Calculated properties

DFT-HSE06 run on substitutional Si on an Al site near the amorphous Al₂O₃/amorphous SiO₂ interface, 1.7 Å deep in the a-Al₂O₃ layer measured from interface 2, bonded to 4 O (remark: one site in one model; shallow levels aren't counted; includes a wider rearrangement of the stack) finished: stable charge state at the a-Al₂O₃ VBM = 1 e, q(EF = E_CBM), a-Al₂O₃ = -1 e